DFT results

formula; space group; case; theory; remark; result
Cd2Sn2As3N; C2; -; r2SCAN+rVV10; -; "density 6.03 g/cm³; energy above competing phases 91 meV/atom; cohesive energy 3.00 eV/atom; states at Fermi level 0.00 per eV per atom"
promethium aluminum silicide PmAlSi; I41md; -; r2SCAN meta-GGA; -; "density 5.18 g/cm³; energy above competing phases -89 meV/atom; states at Fermi level 0.06 per eV per atom"
2H-tungsten disulfide; -; -; r2SCAN+D4; -; "exfoliation energy 20.7 meV/Å²; exfoliation energy without the dispersion term 3.59 meV/Å²"
BeSnAsP; Cc; substitutional silicon on the arsenic site (Si_As); r2SCAN, against HSE06's band edges; -; "defect's donor level, below the conduction-band bottom 1.34 eV; defect's acceptor level, above the valence-band top 0.06 eV; defect's deepest level, from the nearer band edge 0.06 eV"
Cu2HgGeSe2S2; C2; -; HSE06 hybrid DFT; -; theoretical band gap 0.76 eV
AgAsS; Pnma; -; HSE06 hybrid DFT; -; "theoretical least direct gap 0.71 eV; theoretical band gap with spin-orbit coupling 0.59 eV"
lithium calcium tin nitride LiCaSnN; I4mm; (001)-oriented surface; r2SCAN+rVV10; -; surface energy 0.80 J/m2
Hg3SeS2; Cc; -; r2SCAN+rVV10; -; "density 7.73 g/cm³; energy above competing phases 38 meV/atom; cohesive energy 2.05 eV/atom"
CdSiAsP; I212121; (102)-oriented surface; r2SCAN meta-GGA; -; ionization potential 5.44 eV
zirconium beryllium silicide ZrBeSi; P63/mmc; (11-20)-oriented surface; the study of adsorption in the RPA (on RPBE's orbitals and structures); -; energy of CO on one atom less that at its best other site, in the RPA 0.05 eV
barium copper scandium sulfide BaCuScS3; Cmcm; -; HSE06 hybrid DFT; -; magnetic moment 0.00 μB/atom
Ag16TiGe7O24; P1; -; HSE06 hybrid DFT; -; theoretical band gap 1.64 eV
rubidium barium niobium oxide Rb2BaNb2O7; C2/m; -; HSE06 hybrid DFT; -; theoretical band gap 3.14 eV
zirconium tantalum carbide Zr5TaC6; C2/m; (10-1)-oriented surface; the study of adsorption in HSE06 (starting from r2SCAN's structures); -; adsorption energy of CO by HSE06 -1.45 eV
strontium neodymium manganese oxide Sr2NdMn2O7; I4/mmm; -; r2SCAN meta-GGA; -; share of the equilibrium shape on {001} 42.9 %
intermetallic Sr2MgGa3; Cm; -; r2SCAN meta-GGA; -; formation energy -0.44 eV/atom
intermetallic NaCdBi; Pnma; (112)-oriented surface; r2SCAN+rVV10; -; surface energy 0.47 J/m2
Cs8Hg7TiH8F48; Cm; (021)-oriented surface; r2SCAN meta-GGA; perhaps lowered by a distortion; surface energy 0.25 J/m2
Zr3ZnO; Cmcm; -; r2SCAN, for its lowest face; -; "surface energy 1.60 J/m²; work function 3.51 eV"
dolomite-type MgSn(BO3)2; -; -; r2SCAN+U; -; bulk modulus 154 GPa
HgCdTe2; P-4m2; -; QSGW with the vertex; -; "band gap by QSGW with the vertex 0.91 eV; least direct gap by QSGW with the vertex 0.91 eV"
Gd2W4O15; P21/c; (010) surface, on: cation; r2SCAN+U; -; adsorption energy of NH3 on a metal or metalloid ion -1.40 eV
Zn3Al2S6; R3; -; HSE06 hybrid DFT; -; magnetic moment 0.00 μB/atom
hafnium titanium silicide Hf2TiSi2; P4/mbm; (201)-oriented surface; r2SCAN meta-GGA; on (201), O next to Hf and Ti, H to Hf and Si; "barrier to splitting adsorbed H2O in r2SCAN 0.28 eV; transition-state energy for splitting H2O in r2SCAN -0.639 eV"